Relaxed structures from a DFT study of the Cd vacancy at the Te core of the 30° Shockley partial in CdTe (F-43m)

They can include metastable forms and reference structures, such as a clean host or a free molecule. Learned potentials proposed many of the starting structures, and made any amorphous part.

The defect in the dipole's cell (Cd287Te288, charge -1), relaxed in r2SCAN:
575
Lattice="24.8616 -22.7179 1.0841 23.4425 22.7179 -1.3517 0 0 18.5481" pbc="T T T"
Cd 33.171 11.863 -0.665
Te 30.511 10.879 -0.552
Cd 17.092 11.758 -0.555
Te 17.131 14.62 -0.552
Te 27.877 7.081 -0.457
Cd 22.456 7.97 -0.452
Cd 30.534 8.054 -0.531
Te 22.47 10.82 -0.49
Cd 25.144 11.788 -0.49
Te 25.178 14.629 -0.464
Cd 19.822 15.553 -0.474
Cd 27.854 15.609 -0.506
Cd 27.947 4.25 -0.361
Te 19.891 18.405 -0.392
Te 27.917 18.441 -0.422
Cd 22.587 19.37 -0.375
Cd 25.526 0.462 -0.154
Te 30.872 -0.512 -0.132
Cd 33.487 0.509 -0.132
Te 20.364 -4.282 0.123
Cd 31.102 -3.353 0.107
Cd 23.019 -3.328 0.065
Te 36.624 -4.212 0.205
Cd 17.294 0.374 0.215
Cd 36.603 -7.097 0.321
Cd 12.406 -7.086 0.618
Cd 39.336 -3.39 0.605
Cd 15.01 -3.309 0.572
Te 9.731 -8.043 0.741
Te 12.363 -4.298 0.73
Te 47.602 -0.502 0.847
Cd 7.154 -3.268 0.854
Te 39.597 -0.51 0.905
Cd 44.953 0.462 0.913
Te 7.293 -0.446 0.965
Cd 4.652 0.494 1.056
Te 14.774 -0.549 1.316
Te 4.888 3.327 1.318
Cd 7.628 4.208 1.347
Cd 39.953 4.371 1.321
Te 7.662 7.078 1.436
Te 39.926 7.175 1.406
Te 13.028 3.078 1.542
Cd 10.366 7.996 1.536
Cd 37.235 0.753 1.562
Te 37.25 3.51 1.635
Cd 34.529 8.116 1.628
Te 34.519 10.926 1.645
Cd 13.069 11.786 1.638
Cd 15.586 4.16 1.748
Te 15.75 7.028 1.725
Te 31.89 7.108 1.785
Cd 18.426 7.958 1.816
Te 18.443 10.818 1.768
Te 26.501 10.86 1.828
Cd 21.122 11.765 1.824
Cd 29.169 11.831 1.772
Te 21.161 14.615 1.843
Te 29.183 14.659 1.807
Te 21.255 3.293 1.927
Cd 31.93 4.286 1.868
Te 23.85 7.075 1.873
Cd 26.52 8.026 1.859
Cd 23.842 15.577 1.856
Te 23.907 18.419 1.938
Cd 26.593 19.402 1.899
Te 29.302 3.287 1.964
Cd 23.919 4.24 1.964
Te 26.866 -0.495 2.188
Te 34.87 -0.506 2.199
Cd 21.639 0.492 2.18
Cd 29.517 0.461 2.172
Te 19.04 -0.556 2.263
Cd 24.408 -18.452 2.438
Te 24.384 -4.266 2.389
Te 32.493 -4.266 2.442
Cd 27.053 -3.328 2.376
Te 21.72 -19.425 2.512
Te 24.474 -15.614 2.528
Cd 27.164 -14.666 2.496
Te 27.177 -11.821 2.526
Cd 29.867 -10.892 2.537
Te 29.85 -8.041 2.497
Cd 24.457 -7.101 2.491
Cd 32.539 -7.129 2.549
Cd 19.075 -3.375 2.485
Cd 35.188 -3.376 2.489
Cd 19.174 -14.626 2.62
Te 35.24 -11.852 2.614
Cd 21.822 -10.872 2.573
Te 21.784 -8.043 2.552
Te 19.141 -11.808 2.663
Te 37.948 -8.056 2.655
Cd 16.448 -7.275 2.699
Te 16.488 -4.471 2.673
Cd 40.647 -7.162 2.848
Cd 13.759 -10.88 2.853
Te 13.744 -8.072 2.913
Te 40.705 -4.294 2.923
Te 11.231 -0.355 2.92
Cd 43.42 -3.373 3.013
Cd 8.41 -7.068 3.064
Cd 11.083 -3.131 3.055
Te 8.446 -4.255 3.159
Te 43.601 -0.521 3.223
Cd 40.986 0.507 3.231
Te 3.292 -0.475 3.37
Cd 8.623 0.443 3.355
Cd 0.642 0.474 3.44
Te 41.185 3.313 3.624
Te 8.948 3.304 3.679
Cd 11.722 4.205 3.726
Cd 38.585 8.104 3.742
Te 11.688 7.065 3.878
Te 35.897 7.206 3.938
Cd 35.854 4.409 3.969
Cd 14.387 7.947 4.036
Te 14.408 10.824 3.969
Cd 33.179 11.877 3.973
Te 15.047 -0.635 4.128
Te 17.186 3.232 4.075
Te 19.806 7.047 4.146
Cd 30.539 8.061 4.106
Te 22.474 10.837 4.148
Te 30.52 10.887 4.085
Cd 17.091 11.754 4.082
Cd 25.148 11.794 4.149
Te 17.13 14.616 4.084
Cd 27.847 15.605 4.13
Te 33.282 3.316 4.195
Cd 19.84 4.198 4.23
Te 27.883 7.087 4.179
Cd 22.478 7.992 4.19
Te 25.171 14.632 4.173
Cd 19.821 15.55 4.163
Te 19.889 18.402 4.246
Te 27.89 18.436 4.215
Te 25.299 3.295 4.293
Cd 27.952 4.256 4.274
Cd 22.583 19.369 4.263
Te 22.907 -0.489 4.536
Te 30.871 -0.508 4.509
Cd 17.66 0.447 4.504
Cd 25.551 0.472 4.514
Cd 33.487 0.509 4.507
Cd 28.418 -18.449 4.721
Te 28.418 -4.266 4.708
Cd 23.057 -3.32 4.717
Cd 31.099 -3.349 4.745
Te 25.717 -19.408 4.753
Cd 20.43 -18.442 4.838
Te 28.493 -15.603 4.813
Cd 31.2 -14.685 4.834
Cd 25.833 -10.879 4.843
Te 25.804 -8.038 4.815
Cd 28.485 -7.111 4.808
Te 20.41 -4.291 4.816
Te 36.623 -4.214 4.844
Te 20.47 -15.613 4.934
Cd 23.153 -14.657 4.853
Te 23.151 -11.822 4.892
Te 31.213 -11.827 4.859
Cd 33.911 -10.915 4.937
Te 33.913 -8.045 4.877
Cd 20.451 -7.115 4.888
Cd 15.104 -3.416 4.898
Cd 17.813 -10.915 5.017
Te 17.799 -8.102 5.036
Cd 36.6 -7.1 4.958
Te 15.119 -11.802 5.159
Cd 12.415 -7.056 5.231
Cd 39.336 -3.391 5.244
Te 12.417 -4.247 5.296
Te 9.743 -8.026 5.37
Cd 12.191 0.375 5.412
Cd 7.128 -3.304 5.482
Te 39.599 -0.51 5.547
Te 47.599 -0.502 5.486
Te 7.221 -0.476 5.634
Cd 44.952 0.464 5.551
Cd 4.595 0.507 5.712
Te 4.88 3.334 5.957
Cd 7.614 4.244 5.976
Cd 39.953 4.368 5.961
Te 39.928 7.171 6.048
Te 13.038 3.123 6.061
Te 7.655 7.1 6.082
Cd 37.235 0.749 6.204
Cd 10.376 7.96 6.222
Te 37.251 3.507 6.275
Cd 34.534 8.132 6.264
Te 34.532 10.943 6.281
Cd 13.065 11.786 6.274
Cd 15.749 4.022 6.387
Te 15.732 6.93 6.353
Te 31.896 7.116 6.423
Te 18.431 10.795 6.405
Cd 29.172 11.83 6.409
Te 29.184 14.659 6.441
Cd 31.933 4.294 6.505
Te 23.858 7.072 6.51
Cd 18.392 7.929 6.451
Cd 26.524 8.026 6.497
Te 26.504 10.86 6.465
Cd 21.108 11.754 6.464
Te 21.153 14.606 6.482
Cd 23.834 15.572 6.495
Cd 26.583 19.396 6.544
Te 21.261 3.293 6.563
Te 29.305 3.294 6.602
Cd 23.926 4.233 6.601
Te 23.898 18.415 6.578
Te 26.882 -0.493 6.848
Te 34.867 -0.506 6.84
Cd 21.507 0.469 6.813
Cd 29.529 0.469 6.82
Te 18.866 -0.487 6.892
Cd 27.061 -3.328 7.025
Cd 24.401 -18.448 7.075
Cd 27.159 -14.661 7.131
Te 29.846 -8.037 7.135
Cd 24.461 -7.097 7.138
Te 24.393 -4.262 7.052
Te 32.49 -4.263 7.08
Cd 35.186 -3.376 7.127
Cd 19.009 -3.314 7.089
Te 21.714 -19.422 7.152
Te 24.469 -15.61 7.168
Te 27.171 -11.816 7.165
Cd 21.829 -10.869 7.222
Cd 29.861 -10.889 7.17
Te 21.791 -8.041 7.215
Cd 32.534 -7.124 7.181
Cd 19.18 -14.642 7.272
Te 35.245 -11.88 7.263
Te 19.156 -11.824 7.334
Te 37.948 -8.058 7.292
Cd 16.421 -7.095 7.317
Te 16.373 -4.285 7.277
Cd 13.768 -10.839 7.48
Te 13.748 -8.026 7.537
Cd 40.648 -7.164 7.485
Te 40.707 -4.296 7.56
Cd 11.104 -3.202 7.623
Cd 8.412 -7.075 7.7
Cd 43.422 -3.373 7.652
Te 8.449 -4.26 7.784
Te 43.608 -0.522 7.864
Te 11.302 -0.447 7.919
Cd 8.675 0.421 7.912
Cd 40.993 0.507 7.871
Te 3.271 -0.48 8.028
Cd 0.623 0.474 8.087
Te 8.936 3.275 8.297
Te 41.188 3.314 8.265
Cd 11.723 3.982 8.418
Cd 38.585 8.121 8.374
Te 11.713 6.914 8.511
Cd 35.853 4.417 8.605
Te 35.899 7.214 8.574
Cd 14.376 7.917 8.646
Te 14.403 10.797 8.595
Cd 33.178 11.872 8.609
Cd 30.538 8.059 8.745
Te 30.519 10.885 8.723
Cd 17.084 11.745 8.715
Te 17.127 14.608 8.721
Te 17.198 3.224 8.768
Te 33.281 3.319 8.833
Te 19.808 7.051 8.776
Te 27.882 7.084 8.818
Cd 22.482 7.995 8.821
Te 22.478 10.84 8.783
Cd 25.153 11.798 8.784
Te 25.178 14.637 8.809
Cd 19.817 15.548 8.801
Cd 27.854 15.612 8.765
Te 27.907 18.444 8.849
Te 14.888 -0.571 8.883
Te 25.294 3.294 8.935
Cd 19.85 4.201 8.863
Cd 27.948 4.252 8.913
Te 19.89 18.401 8.885
Cd 22.587 19.367 8.908
Cd 25.507 0.466 9.144
Cd 33.485 0.512 9.149
Te 22.852 -0.48 9.156
Te 30.869 -0.507 9.158
Cd 17.452 0.386 9.244
Te 25.711 -19.409 9.388
Cd 28.407 -18.448 9.358
Te 28.483 -15.603 9.448
Te 28.418 -4.265 9.358
Te 20.351 -4.248 9.432
Cd 23.013 -3.311 9.352
Cd 31.099 -3.347 9.387
Cd 20.433 -18.44 9.485
Cd 23.155 -14.654 9.497
Cd 31.18 -14.668 9.472
Te 23.153 -11.818 9.542
Te 31.21 -11.815 9.492
Cd 25.835 -10.876 9.488
Te 25.804 -8.035 9.465
Te 33.914 -8.035 9.508
Cd 20.425 -7.076 9.522
Cd 28.486 -7.11 9.452
Te 36.625 -4.214 9.479
Te 20.472 -15.61 9.59
Cd 17.799 -10.855 9.644
Cd 33.908 -10.899 9.561
Te 17.762 -8.036 9.642
Cd 36.604 -7.1 9.596
Cd 15.043 -3.241 9.631
Te 15.117 -11.783 9.786
Cd 12.413 -7.06 9.873
Te 12.394 -4.26 9.938
Cd 39.337 -3.392 9.88
Te 9.741 -8.031 10.008
Cd 7.146 -3.286 10.115
Te 47.612 -0.505 10.145
Te 7.26 -0.454 10.243
Te 39.598 -0.511 10.18
Cd 44.961 0.456 10.197
Cd 4.619 0.496 10.345
Te 4.88 3.33 10.586
Cd 7.602 4.254 10.594
Cd 39.955 4.382 10.597
Te 7.656 7.106 10.702
Te 39.927 7.187 10.682
Cd 37.24 0.759 10.837
Te 13.119 3.195 10.832
Cd 10.379 7.969 10.781
Te 37.254 3.517 10.91
Cd 34.531 8.128 10.902
Te 34.527 10.939 10.919
Cd 13.073 11.773 10.904
Cd 15.78 4.172 11.036
Te 15.761 7.034 10.996
Te 18.446 10.829 11.043
Cd 29.172 11.832 11.046
Cd 31.926 4.289 11.144
Te 23.854 7.076 11.147
Te 31.893 7.112 11.061
Cd 18.439 7.972 11.088
Cd 26.522 8.026 11.134
Te 26.504 10.862 11.102
Cd 21.126 11.773 11.1
Te 21.165 14.622 11.119
Te 29.183 14.661 11.078
Cd 23.849 15.582 11.134
Cd 13.598 0.343 11.16
Te 21.255 3.299 11.208
Te 29.296 3.29 11.243
Cd 23.92 4.238 11.241
Te 23.921 18.424 11.217
Cd 26.609 19.406 11.185
Te 26.837 -0.49 11.489
Te 34.876 -0.503 11.475
Cd 21.506 0.474 11.467
Cd 29.493 0.462 11.457
Te 18.864 -0.477 11.566
Cd 24.408 -18.455 11.718
Te 32.497 -4.264 11.716
Te 24.359 -4.249 11.687
Cd 27.035 -3.324 11.661
Te 21.723 -19.431 11.79
Te 24.476 -15.617 11.805
Cd 27.164 -14.666 11.775
Te 27.18 -11.822 11.801
Cd 29.867 -10.891 11.812
Te 21.765 -8.014 11.849
Te 29.853 -8.04 11.771
Cd 24.442 -7.086 11.776
Cd 32.54 -7.125 11.819
Cd 35.191 -3.374 11.762
Cd 18.998 -3.299 11.752
Cd 19.17 -14.597 11.908
Te 35.247 -11.876 11.876
Cd 21.814 -10.845 11.857
Te 37.95 -8.067 11.926
Te 16.361 -4.279 11.924
Te 19.132 -11.775 11.971
Cd 16.416 -7.092 11.967
Cd 13.765 -10.849 12.116
Cd 40.648 -7.168 12.121
Te 13.748 -8.038 12.172
Te 40.706 -4.299 12.197
Cd 8.411 -7.075 12.334
Cd 43.42 -3.377 12.29
Cd 11.114 -3.274 12.292
Te 8.439 -4.257 12.425
Te 11.186 -0.461 12.485
Te 43.6 -0.525 12.5
Cd 40.987 0.51 12.504
Cd 8.563 0.541 12.563
Te 3.331 -0.472 12.69
Cd 0.672 0.468 12.734
Te 8.947 3.349 12.923
Te 41.187 3.316 12.897
Cd 38.588 8.128 13.013
Cd 11.713 4.197 13.084
Te 11.698 7.061 13.135
Cd 35.855 4.42 13.241
Te 35.902 7.218 13.211
Te 14.411 10.822 13.242
Cd 33.173 11.869 13.248
Cd 14.4 7.946 13.317
Te 17.2 3.284 13.411
Te 19.811 7.069 13.424
Cd 30.531 8.055 13.382
Te 22.482 10.847 13.422
Te 30.515 10.882 13.36
Cd 17.094 11.755 13.361
Cd 25.157 11.804 13.422
Te 17.132 14.617 13.36
Te 25.187 14.643 13.448
Cd 19.824 15.551 13.44
Cd 27.864 15.621 13.407
Te 33.284 3.32 13.467
Cd 19.866 4.225 13.513
Te 27.875 7.079 13.456
Cd 22.488 8.003 13.463
Te 19.894 18.403 13.521
Te 27.931 18.453 13.492
Cd 22.591 19.367 13.541
Te 25.279 3.289 13.577
Cd 27.936 4.246 13.554
Te 14.897 -0.487 13.697
Te 22.793 -0.472 13.841
Te 30.872 -0.509 13.777
Cd 25.46 0.459 13.796
Cd 33.487 0.513 13.778
Cd 17.509 0.483 13.89
Te 25.727 -19.412 14.028
Cd 28.427 -18.455 14.003
Te 28.419 -4.269 13.979
Cd 22.992 -3.302 13.999
Cd 31.099 -3.349 14.018
Cd 20.432 -18.442 14.113
Te 28.497 -15.609 14.088
Cd 23.156 -14.656 14.127
Cd 31.198 -14.682 14.116
Te 31.216 -11.826 14.131
Cd 25.837 -10.88 14.118
Te 25.808 -8.04 14.085
Te 33.917 -8.045 14.143
Cd 28.488 -7.113 14.083
Te 20.322 -4.232 14.1
Te 36.626 -4.216 14.114
Te 20.473 -15.612 14.204
Te 23.156 -11.821 14.159
Cd 33.915 -10.915 14.191
Cd 20.407 -7.062 14.169
Cd 36.604 -7.101 14.226
Cd 14.995 -3.251 14.218
Cd 17.785 -10.804 14.295
Te 17.73 -7.979 14.325
Te 15.118 -11.776 14.427
Cd 12.411 -7.097 14.508
Cd 39.337 -3.391 14.515
Te 9.732 -8.034 14.646
Te 12.388 -4.29 14.596
Cd 7.173 -3.268 14.771
Te 39.596 -0.51 14.815
Te 47.604 -0.504 14.764
Cd 44.956 0.462 14.824
Te 7.373 -0.442 14.955
Cd 12.457 0.357 14.954
Cd 4.713 0.484 15.018
Te 4.903 3.326 15.23
Cd 39.953 4.374 15.232
Cd 7.63 4.235 15.278
Te 39.926 7.178 15.316
Te 12.982 3.207 15.42
Te 7.663 7.095 15.353
Cd 37.235 0.753 15.471
Te 37.251 3.51 15.545
Cd 10.371 7.99 15.466
Cd 34.534 8.134 15.538
Cd 13.068 11.795 15.545
Te 15.731 6.959 15.648
Te 34.534 10.945 15.556
Cd 15.694 4.058 15.687
Te 31.896 7.115 15.696
Cd 18.398 7.935 15.736
Te 18.436 10.8 15.684
Te 26.501 10.856 15.739
Cd 21.114 11.756 15.74
Cd 29.169 11.832 15.683
Te 29.19 14.662 15.718
Cd 31.93 4.293 15.778
Te 23.846 7.06 15.787
Cd 26.513 8.02 15.772
Te 21.16 14.608 15.757
Cd 23.842 15.573 15.77
Cd 26.602 19.395 15.818
Te 21.229 3.283 15.859
Te 29.302 3.29 15.875
Cd 23.901 4.219 15.888
Te 23.914 18.416 15.852
Te 26.873 -0.5 16.092
Te 34.869 -0.507 16.108
Cd 21.37 0.453 16.146
Cd 29.521 0.464 16.081
Cd 24.41 -18.453 16.35
Te 24.38 -4.266 16.3
Te 32.495 -4.267 16.348
Cd 27.05 -3.334 16.289
Te 18.688 -0.447 16.322
Te 21.722 -19.425 16.422
Te 24.476 -15.615 16.437
Cd 27.166 -14.666 16.407
Te 27.179 -11.821 16.435
Cd 29.869 -10.894 16.447
Te 29.852 -8.043 16.405
Cd 24.456 -7.1 16.401
Cd 32.54 -7.128 16.45
Cd 35.189 -3.377 16.397
Cd 18.944 -3.272 16.405
Cd 19.175 -14.629 16.53
Te 35.244 -11.856 16.525
Cd 21.827 -10.866 16.483
Te 21.784 -8.039 16.459
Te 19.149 -11.809 16.57
Te 37.95 -8.05 16.564
Cd 16.367 -6.959 16.637
Te 16.258 -4.127 16.647
Cd 13.774 -10.839 16.76
Te 13.743 -8.026 16.826
Cd 40.65 -7.159 16.758
Te 40.708 -4.292 16.833
Cd 43.422 -3.371 16.924
Cd 11.139 -3.212 16.938
Cd 8.419 -7.065 16.981
Te 8.471 -4.249 17.074
Te 43.602 -0.52 17.132
Cd 40.987 0.508 17.139
Te 3.297 -0.481 17.29
Cd 8.877 0.425 17.279
Te 11.514 -0.496 17.401
Cd 0.647 0.476 17.352
Te 41.187 3.314 17.533
Te 8.98 3.291 17.578
Cd 38.584 8.111 17.649
Cd 11.744 4.131 17.834
Te 11.7 7.026 17.783
Te 35.897 7.209 17.846
Cd 35.853 4.412 17.877
Cd 14.38 7.959 17.942
Te 14.407 10.832 17.873
Te 17.102 3.173 18.077
Te 33.281 3.316 18.103
Cd 19.77 4.145 18.149
Te 19.785 7.007 18.058
Te 25.294 3.289 18.209
Te 22.878 -0.499 18.391
Cd 28.427 -18.454 18.634
Te 28.422 -4.27 18.616
Te 25.724 -19.408 18.662
Cd 20.432 -18.443 18.749
Te 28.493 -15.607 18.723
Te 25.808 -8.042 18.722
Cd 28.49 -7.115 18.719
Te 20.472 -15.613 18.842
Cd 23.157 -14.66 18.762
Cd 31.196 -14.681 18.758
Te 23.156 -11.824 18.798
Te 31.214 -11.824 18.77
Cd 25.838 -10.882 18.755
Cd 33.907 -10.897 18.835
Te 33.913 -8.032 18.783
Cd 20.433 -7.107 18.782
Cd 17.799 -10.879 18.888
Te 17.766 -8.061 18.868
Te 15.116 -11.794 19.064
